Q: What does DFT (r2SCAN) give for Fe2CoPt (I4/mmm, No. 139) (remark: doubtful: it includes the strain energy of another functional's geometry)?
A: The enthalpy of formation is -0.13 eV atom⁻¹.

In experiments on CuAl (η2, C2/m), the formation enthalpy is -39.9 kJ/mol.
Q: What does PET-OMat-S (machine-learned potential) give for CuAl (Pm-3m, No. 221)?
A: The enthalpy of formation is -0.16 eV atom⁻¹.

Q: What does DFT (PBEsol) give for In2Ga4AsPSb4 (Cm)?
A: The enthalpy of formation is -0.08 eV atom⁻¹.

Q: What does rSCAN give for ZnAl4Sb4S (R3m, No. 160) (remark: doubtful: it includes the strain energy of another functional's geometry)?
A: The enthalpy of formation is -0.37 eV atom⁻¹.

Q: What does DFT (PBEsol) give for TiRuNiSi3 (Pm, No. 6)?
A: The enthalpy of formation is -0.59 eV atom⁻¹.

Q: What does DFT (r2SCAN) give for CoPt3Fe4 (C2/m)?
A: The enthalpy of formation is -0.14 eV atom⁻¹.

Task: estimate the RPA@PBEsol result for CrFe2Ru (I4/mmm, No. 139) (remark: doubtful: it includes the strain energy of another functional's geometry).
Answer: enthalpy of formation 0.14 eV atom⁻¹

Task: estimate the hybrid DFT (HSE06) result for CdHg3STe3 (Pmm2) (remark: doubtful: it includes the strain energy of another functional's geometry).
Answer: enthalpy of formation -0.34 eV atom⁻¹

Q: What does PET-MAD-S 1.6 (machine-learned potential) give for W2Nb2C3 (C2/m, No. 12)?
A: The enthalpy of formation is -0.29 eV atom⁻¹.

Q: What does SevenNet-l3i5 (machine-learned potential) give for ErLi2Au3 (P4/mmm, No. 123) (remark: not the ground state)?
A: The enthalpy of formation is -0.65 eV atom⁻¹.

Q: What does DFT (r2SCAN) give for Ag5In2Sn (I4/mmm, No. 139)?
A: The enthalpy of formation is 0.05 eV atom⁻¹.

Q: What does DFT (r2SCAN) give for C12H12Cl4AuN2 (P-1, No. 2) (remark: doubtful: it includes the strain energy of another functional's geometry)?
A: The enthalpy of formation is -0.20 eV atom⁻¹.

Q: What does PET-OMat-S (machine-learned potential) give for CoCu (R-3m, No. 166)?
A: The enthalpy of formation is 0.14 eV atom⁻¹.

Q: What does hybrid DFT (HSE06) give for La3ZnO (Pm-3m, No. 221) (remark: doubtful: it includes the strain energy of another functional's geometry)?
A: The enthalpy of formation is -1.31 eV atom⁻¹.

Task: estimate the SevenNet-l3i5 (machine-learned potential) result for Ti6SiGe5 (C2, No. 5).
Answer: enthalpy of formation -0.64 eV atom⁻¹

Task: estimate the DFT (r2SCAN) result for Y6NbS12 (R-3, No. 148).
Answer: enthalpy of formation -2.01 eV atom⁻¹

Measurements on Cr2N (P-31m) find a formation enthalpy of -30.5 kcal/mol (298 K).
Task: estimate the DFT (r2SCAN) result for beta-dichromium nitride (P-31m, No. 162).
Answer: enthalpy of formation -0.25 eV atom⁻¹

Task: estimate the PET-MAD-S 1.6 (machine-learned potential) result for Sn3S4SeTe (P3m1, No. 156) (remark: doubtful: it includes the strain energy of another functional's geometry).
Answer: enthalpy of formation -0.40 eV atom⁻¹

Q: What does DFT (PBEsol) give for Sc3Au2Al4 (C2/m)?
A: The enthalpy of formation is -0.67 eV atom⁻¹.

Task: estimate the MS-B86bl result for Ba3MoN3 (Cmcm, No. 63) (remark: doubtful: it includes the strain energy of another functional's geometry).
Answer: enthalpy of formation -0.59 eV atom⁻¹

Task: estimate the DFT (PBEsol) result for cubic RbNiF3 (Pm-3m).
Answer: enthalpy of formation -2.14 eV atom⁻¹

Q: What does rev-vdW-DF2 give for La2S2Te (Immm)?
A: The enthalpy of formation is -2.03 eV atom⁻¹.

Q: What does DFT (PBEsol) give for MnCo2Al3 (P4/mmm, No. 123)?
A: The enthalpy of formation is -0.49 eV atom⁻¹.

Task: estimate the r2SCAN-L result for TiMoNi2Al4 (Pmm2, No. 25).
Answer: enthalpy of formation -0.36 eV atom⁻¹

Q: What does DFT-LDA give for InPTe (C2/m, No. 12) (remark: doubtful: it includes the strain energy of another functional's geometry)?
A: The enthalpy of formation is -0.02 eV atom⁻¹.

Task: estimate the PET-OMat-S (machine-learned potential) result for TiNbGe2Si2 (F222).
Answer: enthalpy of formation -0.44 eV atom⁻¹

Q: What does optPBE-vdW give for Ba5Ga (P4/mmm, No. 123)?
A: The enthalpy of formation is -0.13 eV atom⁻¹.

Task: estimate the DFT (PBEsol) result for ordered SnS0.5Se0.5Te (P2, No. 3).
Answer: enthalpy of formation -0.18 eV atom⁻¹

Task: estimate the DFT (PBEsol) result for NbV4Pd5 (P4/mmm, No. 123).
Answer: enthalpy of formation -0.23 eV atom⁻¹

Task: estimate the MACE-MPA-0+D3(BJ) (machine-learned potential) result for Sr3TiSiO7 (I4mm, No. 107).
Answer: enthalpy of formation -3.20 eV atom⁻¹

Task: estimate the hybrid DFT (HSE06) result for MnCoGe (I4mm) (remark: doubtful: it relaxed to a cell whose proportions differ from the given one's by over 8%).
Answer: enthalpy of formation -0.15 eV atom⁻¹

Task: estimate the DFT (r2SCAN) result for W2B3 (Cmcm, No. 63).
Answer: enthalpy of formation -0.19 eV atom⁻¹